Computed values

## rutile TiO2, (111) film at -0.5% biaxial strain, space group C2/m, the ideal rutile cell's axes a ≤ b, single domain at 0 K and fixed strain
r2SCAN+rVV10 with PBEsol's Born charges and ε∞ results
remark: this method missed its lab check; functionals disagree over twofold along one direction; undoped rutile TiO2 comes out much too soft
mean zero-frequency dielectric permittivity ε(0): 270
out-of-plane static dielectric constant: 356
static εr (E ∥ a): 230
static dielectric tensor component εbb: 230
zero-frequency relative permittivity for E ∥ c: 352

## (Mg, Ta)-codoped t-ZrO₂ (P42/nmc) with dopants on 3.12% and 6.25% of cation sites, respectively, stress-free, one quasi-random Zr29Ta2MgO64 cell
DFT-r2SCAN results
remark: the same calculation in r2SCAN+rVV10 missed its lab check; functionals disagree widely
average low-frequency dielectric constant at constant strain: 77.7
ε_min^S (static, smallest principal value): 19.0
intermediate principal value of the clamped static dielectric tensor: 91.5
ε_max^S (static, largest principal value): 122.5

## P21/c monoclinic phase of ZrO₂ with Pr dopants at 6.25% of cation sites and charge-neutralizing O vacancies at 1.56% of sites, stress-free, one quasi-random Zr30Pr2O63 cell
DFT-HSE06 results
average low-frequency dielectric constant at constant strain: 19.9
ε_min^S (static, smallest principal value): 16.9
intermediate principal value of the clamped static dielectric tensor: 20.7
ε_max^S (static, largest principal value): 22.1

## P21/c monoclinic phase of HfO₂ with In dopants at 6.25% of cation sites and charge-neutralizing O vacancies at 1.56% of sites, clamped to the polar phase's (111) plane at 0% biaxial strain, in its own lowest orientation, one quasi-random Hf30In2O63 cell
DFT-r2SCAN results
remark: not checked against measurements
average low-frequency dielectric constant at constant strain: 25.0
εr,⊥ (static, clamped), long axis ~55° and twofold axis ~55° to the film's normal, normal within its acute angle: 20.9
average ion-clamped dielectric constant ε∞: 4.50
ε_min^S (static, smallest principal value): 15.4
intermediate principal value of the clamped static dielectric tensor: 22.7
ε_max^S (static, largest principal value): 36.8

## strontium-doped Hf₀.₇₅Zr₀.₂₅O₂ in the polar Pca2_1 phase, Sr on 6.25% of cation sites with compensating V_O on 3.12% of O sites, stress-free, one quasi-random Hf23Zr7Sr2O62 cell
DFT-r2SCAN results
average low-frequency dielectric constant at constant strain: 22.8
κ along the long axis a (static, fixed strain): 20.8
static dielectric tensor component ε22 at constant strain: 23.2
static dielectric tensor component ε33 at fixed strain, with 3 along the polar axis c: 24.3

## monoclinic (P21/c) Hf0.5Zr0.5O2 with Ga on 12.5% of the cation sites and compensating vacancies on 3.12% of the O sites, clamped to the polar phase's (111) plane at 0% biaxial strain, in its own lowest orientation, one quasi-random Hf14Zr14Ga4O62 cell
DFT (LDA) results
remark: not checked against measurements; the monoclinic phase is strongly distorted
average low-frequency dielectric constant at constant strain: 22.8
εr,⊥ (static, clamped), long axis ~55° and twofold axis ~55° to the film's normal, normal within its acute angle: 21.4
average ion-clamped dielectric constant ε∞: 5.01
ε_min^S (static, smallest principal value): 17.0
intermediate principal value of the clamped static dielectric tensor: 21.8
ε_max^S (static, largest principal value): 29.8

## perovskite-phase CaTiO₃ with Ta occupying 1 of the Ti sites and N occupying 1 of the O sites in 8 formula units, lowest arrangement found, stress-free, space group P1, pseudocubic axes a ≤ b ≤ c, single domain at 0 K and fixed strain
r2SCAN+rVV10 with PBEsol's Born charges and ε∞ results
remark: this method missed its lab check; functionals disagree on how polar it is; the cell is polar, so this may be a frozen ferroelectric's response; r2SCAN+rVV10 overestimates undoped CaTiO3's permittivity
mean zero-frequency dielectric permittivity ε(0): 208
static εr (E ∥ a): 165
static dielectric tensor component εbb: 249
zero-frequency relative permittivity for E ∥ c: 211

## tetragonal (P42/nmc) Hf0.5Zr0.5O2 with Sr on 3.12% of the cation sites and compensating vacancies on 1.56% of the O sites, clamped to the polar phase's (111) plane at 0% biaxial strain, in its own lowest orientation, one quasi-random Zr16Hf15SrO63 cell
r2SCAN+rVV10 results
remark: this method missed its lab check
average low-frequency dielectric constant at constant strain: 56.3
strain-clamped static relative permittivity normal to the film, c axis at about 55° to the normal: 60.7
ε_min^S (static, smallest principal value): 22.1
intermediate principal value of the clamped static dielectric tensor: 63.4
ε_max^S (static, largest principal value): 83.5

## aluminum-doped ZrO₂ in the polar Pca2_1 phase, Al on 6.25% of cation sites with compensating V_O on 1.56% of O sites, (001) film at -2% biaxial strain, one quasi-random Zr30Al2O63 cell
DFT-PBEsol results
remark: not checked against measurements
average low-frequency dielectric constant at constant strain: 27.7
κ along the surface normal of the film (static, fixed strain): 34.9
average ion-clamped dielectric constant ε∞: 5.41
κ along the long axis a (static, fixed strain): 21.5
static dielectric tensor component ε22 at constant strain: 26.7
static dielectric tensor component ε33 at fixed strain, with 3 along the polar axis c: 34.9

## tetragonal (P42/nmc) ZrO2 with La on 12.5% of the cation sites and compensating vacancies on 3.12% of the O sites, with the dopants clustered on neighbouring sites, stress-free, Zr28La4O62 cell
DFT-HSE06 results
remark: the same calculation in r2SCAN+rVV10 missed its lab check; the tetragonal cell is distorted, and is tetragonal only on average
average low-frequency dielectric constant at constant strain: 33.4
ε_min^S (static, smallest principal value): 24.8
intermediate principal value of the clamped static dielectric tensor: 33.6
ε_max^S (static, largest principal value): 41.9

## magnesium-doped HfO₂ in the polar Pca2_1 phase, Mg on 3.12% of cation sites with compensating V_O on 1.56% of O sites, (111) film at -1% biaxial strain, one quasi-random Hf31MgO63 cell
DFT-PBEsol results
remark: not checked against measurements
average low-frequency dielectric constant at constant strain: 21.5
κ along the surface normal of the film (static, fixed strain): 22.5
average ion-clamped dielectric constant ε∞: 5.06
κ along the long axis a (static, fixed strain): 19.2
static dielectric tensor component ε22 at constant strain: 23.1
static dielectric tensor component ε33 at fixed strain, with 3 along the polar axis c: 22.1

## perovskite LaScO3, (110) film at -2% biaxial strain, space group Pnma, pseudocubic axes a ≤ b, single domain at 0 K and fixed strain
DFT (LDA) results
remark: not checked against measurements
mean zero-frequency dielectric permittivity ε(0): 27.3
out-of-plane static dielectric constant: 27.1
static εr (E ∥ a): 27.9
static dielectric tensor component εbb: 27.9
zero-frequency relative permittivity for E ∥ c: 26.2

## P21/c monoclinic phase of HfO₂ with La dopants at 6.25% of cation sites and charge-neutralizing O vacancies at 1.56% of sites, clamped to the polar phase's (111) plane at -3% biaxial strain, in its own lowest orientation, one quasi-random Hf30La2O63 cell
DFT-PBEsol results
remark: not checked against measurements
average low-frequency dielectric constant at constant strain: 20.0
εr,⊥ (static, clamped), long axis ~55° and twofold axis ~55° to the film's normal, normal within its acute angle: 21.7
average ion-clamped dielectric constant ε∞: 4.97
ε_min^S (static, smallest principal value): 15.0
intermediate principal value of the clamped static dielectric tensor: 20.4
ε_max^S (static, largest principal value): 24.6

## P21/c monoclinic phase of ZrO₂ with Ca dopants at 3.12% of cation sites and charge-neutralizing O vacancies at 1.56% of sites, clamped to the polar phase's (001) plane at +2% biaxial strain, in its own lowest orientation, one quasi-random Zr31CaO63 cell
r2SCAN+rVV10 results
remark: not checked against measurements
average low-frequency dielectric constant at constant strain: 19.4
out-of-plane static dielectric constant at constant strain, long and twofold axes lying in the film plane: 21.7
average ion-clamped dielectric constant ε∞: 4.79
ε_min^S (static, smallest principal value): 16.4
intermediate principal value of the clamped static dielectric tensor: 19.9
ε_max^S (static, largest principal value): 21.8

## rutile TiO2 with 2 Al for Ti and 1 O vacancy in 16 formula units, lowest arrangement found, (110) film clamped to the lattice of RuO2, space group Cm, the ideal rutile cell's axes a ≤ b, single domain at 0 K and fixed strain
r2SCAN+rVV10 with PBEsol's Born charges and ε∞ results
remark: this method missed its lab check; the rutile cell can't hold a distortion that may lower it; for one orientation of the dopants; the cell is polar, so this may be a frozen ferroelectric's response; undoped rutile TiO2 comes out much too soft
mean zero-frequency dielectric permittivity ε(0): 68.9
out-of-plane static dielectric constant: 63.8
static εr (E ∥ a): 64.3
static dielectric tensor component εbb: 64.3
zero-frequency relative permittivity for E ∥ c: 78.1

## gallium-doped Hf₀.₅Zr₀.₅O₂ in the polar Pca2_1 phase, Ga on 6.25% of cation sites with compensating V_O on 1.56% of O sites, stress-free, one quasi-random Hf15Zr15Ga2O63 cell
DFT-PBEsol results
average low-frequency dielectric constant at constant strain: 25.9
κ along the long axis a (static, fixed strain): 21.5
static dielectric tensor component ε22 at constant strain: 27.0
static dielectric tensor component ε33 at fixed strain, with 3 along the polar axis c: 29.2